With r2SCAN meta-GGA, we obtain for interstitial H in a non-crystalline Ga-Sn-Zn mixed oxide (Ga:Sn:Zn = 1:2:4 by moles of metal) (two H–Sn bonds (1.73 Å, 2.27 Å), first O neighbour of H at 2.22 Å, defect in the -1 charge state) (remark: a learned potential made the glass; this method's wavenumbers just missed their lab check) a highest harmonic wavenumber of H of 1841 cm-1 and a Bader charge of H of -0.40 e. Calculations on an O vacancy filled by one H in amorphous In$_{2}$O$_{3}$ (150-atom simulation cells) (two H–In bonds (1.88 Å, 2.15 Å), first O neighbour of H at 2.62 Å, defect in the +1 charge state) with r2SCAN meta-GGA (remark: a learned potential made the glass; this method's wavenumbers just missed their lab check) yield a highest harmonic wavenumber of H of 1237 cm-1 and a Bader charge of H of -0.44 e.